Crystal, Space group, System, Theory, Remark, Result
cubic silicon (Si), "Fd3̄m, No. 227", "Ir replacing Si at a full screw dislocation, Burgers vector 1/2⟨110⟩, line along ⟨110⟩, core structure: glide set, reconstructed with a double period, one defect per 15.4 Å of line", dielectric-dependent r2SCAN hybrid on r2SCAN geometries, the same calculation in r2SCAN missed its lab check, "binding energy to the dislocation (positive if they attract, Fermi level at mid-gap, charge -1 at the core and +1 in the bulk) 0.93 eV"
hexagonal silicon carbide (SiC), "P6₃mc, No. 186", "Ni substituting for Si at an a-type threading edge dislocation (TED), polytype 4H, 1/3⟨11-20⟩(11̄00) slip system, ξ = [0001], minimum-energy core among those found, linear defect density of 1 per 10.1 Å", r2SCAN meta-GGA, this method missed its lab check in Si; may not be converged with the cell's size; a better reconstructed core would probably bind less, "binding energy to the dislocation (positive if they attract, charge -1) 2.53 eV; binding energy to the dislocation (positive if they attract, charge 0) 2.74 eV"